According to DFT-r2SCAN, neutral V_{O} in monoclinic tristrontium tungstate in Cc (under O-rich growth conditions, 4a site at x = 0.34, y = 0.24, z = 0.17) has an E_f of 5.6 eV. According to r2SCAN+rVV10, a neutral W vacancy in 2H-WTe2 in P63/mmc (W-rich) has an E_f of 3.3 eV. At the DFT-r2SCAN level, a neutral O vacancy in SrY2Si3O10 in P-1 (site 2i at 0.24 0.89 0.49, O-rich) shows an E_f of 5.8 eV. According to DFT-r2SCAN, neutral V_{Ag} in monoclinic Ag2TeS3 in Cc (under Ag-rich growth conditions, 4a site at x = 0.0, y = 0.28, z = 0.46) has an E_f of 1.1 eV. According to DFT-r2SCAN, a neutral O vacancy in wolframite-type GaTaO4 in P2/c (site 4g at 0.27 0.39 0.42, O-rich) has an E_f of 5.7 eV. According to DFT-r2SCAN, neutral V_{Co} in tetragonal Zr2Co in I4/mcm (in the cobalt-rich limit) has an E_f of 1.8 eV. According to DFT-r2SCAN, a neutral Mn vacancy in tau-MnAl in P4/mmm (Mn-rich) has an E_f of 1.6 eV. At the DFT-r2SCAN level, neutral V_{O} in ilmenite-type zinc metatitanate in R-3 (in the oxygen-rich limit) shows an E_f of 5.4 eV. According to DFT-r2SCAN, neutral V_{Ti} in Heusler Co2TiSn (in the titanium-rich limit) (remark: ends as Co on Ti's site beside a vacancy of Co) has an E_f of 3.2 eV. At the DFT-r2SCAN level, a neutral Ba vacancy in BaBiO3 in Pm-3m (Ba-rich) (remark: Another defect let the crystal relax to a form that is 4 meV per atom lower, so the crystal may be unstable, though in a metal so small a gain may come from the sampling of k-points) shows an E_f of 5.9 eV. At the DFT-r2SCAN level, a neutral Ir vacancy in BaIr4Sn6 in I-42m (Ir-rich) shows an E_f of 1.8 eV. At the DFT-r2SCAN level, neutral V_{O} in orthorhombic HfSnO4 in Cmmm (Wyckoff 4i, x = 0, y = 0.31, z = 0, oxygen-rich growth) shows an E_f of 4.9 eV. At the DFT-r2SCAN level, neutral V_{Nb} in double perovskite barium indium niobate (in the niobium-rich limit) shows an E_f of 16.4 eV. According to r2SCAN+rVV10, neutral V_{Ba} in tetragonal BaMnSb2 in I4/mmm (in the barium-rich limit) (remark: Another defect let the crystal relax to a form that is 7 meV per atom lower, so the crystal may be unstable, though in a metal so small a gain may come from the sampling of k-points) has an E_f of 4.3 eV. At the DFT-r2SCAN level, neutral V_{Fe} in D03 Fe3Ga in Fm-3m (8c site (0.25, 0.25, 0.25), under Fe-rich conditions) (remark: Another defect let the crystal relax to a form that is 8 meV per atom lower, so the crystal may be unstable, though in a metal so small a gain may come from the sampling of k-points) shows an E_f of 0.3 eV. According to DFT-r2SCAN, a neutral O vacancy in Ca3Ga3TaSi2O14 in P321 (site 6g at 0.08 0.23 0.24, O-rich) has an E_f of 5.1 eV. At the DFT-r2SCAN level, neutral Vac_{O} in rhombohedral Na3VO3S in R3c (in the oxygen-rich limit) shows an E_f of 5.4 eV. At the DFT-r2SCAN level, neutral Vac_{O} in β-magnesium pyrovanadate (Wyckoff 2i, x = 0.32, y = 0.26, z = 0.23, oxygen-rich growth) shows an E_f of 3.8 eV. At the DFT-r2SCAN level, neutral V_{Na} in monoclinic NaGeTaO5 in C2/c (in the sodium-rich limit) shows an E_f of 5.4 eV. According to r2SCAN+rVV10, a neutral In vacancy in Ba3In2P4 in C2/c (In-rich) has an E_f of 2.8 eV. According to DFT-r2SCAN, neutral V_{Ge} in tetragonal ZrGeTe in P4/nmm (in the germanium-rich limit) has an E_f of 1.8 eV. At the r2SCAN+rVV10 level, neutral V_{Se} in příbramite (copper antimony diselenide) (4c site (0.38, 0.25, 0.6), under Se-rich conditions) shows an E_f of 1.9 eV. According to r2SCAN+U, neutral V_{Cr} in tetragonal SrCrSi4O10 in P4/ncc (in the chromium-rich limit) has an E_f of 5.7 eV. According to r2SCAN+rVV10, neutral V_{Zn} in cubic Mg3ZnSe4 in P-43m (in the zinc-rich limit) has an E_f of 4.5 eV. According to DFT-r2SCAN, neutral V_{Li} in ferroelectric lithium tantalate in R3c (in the lithium-rich limit) has an E_f of 5.6 eV. According to DFT-r2SCAN, neutral V_{Zr} in tetragonal ZrSnTe in P4/nmm (in the zirconium-rich limit) has an E_f of 2.3 eV. At the DFT-r2SCAN level, a neutral C vacancy in Ta4AlC3 in P63/mmc (site 2a at 0 0 0, C-rich) shows an E_f of 0.6 eV. At the DFT-r2SCAN level, a neutral Ag vacancy in TiAg3Zn12 in P4/mmm (site 1b at 0 0 0.5, Ag-rich) shows an E_f of 0.1 eV. According to DFT-r2SCAN, a neutral Ga vacancy in LaZnGa in P63/mmc (Ga-rich) (remark: Another defect let the crystal relax to a form that is 20 meV per atom lower, so the crystal is unstable at 0 K, and these numbers are for the undistorted form) has an E_f of 2.2 eV.